Simulation summary

HSE06 run on MnO [Cmc21] (remark: doubtful: it relaxed to a cell whose proportions differ from the given one's by over 8%) finished: calculated electronic band gap = 2.0 eV; vs measured: MnO (Fm-3m): band gap 3.7 eV
mBEEF run on ordered Nb0.4Ta0.6 [C2/m], cell parameters taken from Nb2Mo3 finished: calculated electronic band gap = 0.0 eV
r2SCAN run on HfSn3O8 [Pm], cell parameters taken from HfTi3O8 finished: calculated electronic band gap = 3.0 eV
HSE06 run on ordered BaGa1.5Al0.5 [Cm] finished: calculated electronic band gap = 0.0 eV
HSE06 run on ordered Mg0.5Hg0.5Te [I-42d] finished: calculated electronic band gap = 1.6 eV
WC run on Mo3Ag [P2/m] finished: calculated electronic band gap = 0.0 eV
HSE06 run on Cu2SiO4 [I-42d] (remark: doubtful) finished: calculated electronic band gap = 2.5 eV
HSE06 run on wurtzite InSb [P63mc], +1.5% uniaxial strain along [0001] finished: calculated electronic band gap = 0.2 eV; vs measured: unstrained InSb (zincblende, F-43m): band gap 0.17 eV (300 K)
PBEsol+DMFT run on BaCrNiAs2 [I-4m2], +1.2% (100) biaxial strain finished: calculated electronic band gap = 0.0 eV
r2SCAN run on SrIr2O6 [P-31m] finished: calculated electronic band gap = 0.0 eV
revTPSS run on W3Mn [Fm-3m] finished: calculated electronic band gap = 0.0 eV
HSE06 run on Ni2InF8 [C2/m] (remark: not the ground state) finished: calculated electronic band gap = 0.0 eV